First-principles data

An F atom (bonded to C; one of 3 alike) of intact adsorbed CF3I on pristine Cu(111) (coverage 1.14 × 10¹⁴ cm⁻²) was studied in r2SCAN on r2SCAN+rVV10 geometries (remark: a charge-transfer final state, so the main line may lie higher), where its final-state Bader charge of F, including the core-hole charge equals 0.03 e and its increase in the adsorbate's Bader electron population with the core hole (an overestimate of the charge transfer) equals 0.79. An F atom (bonded to Mo; F-Mo 1.86 Å; one of 2 alike) of intact adsorbed MoF6 on bare Al(111) (coverage 0.91 per nm²) was studied in r2SCAN on r2SCAN+rVV10 geometries (remark: at best metastable, as a reacted form is lower), where its atoms-in-molecules (AIM) charge on F in the ground state equals -0.61 e.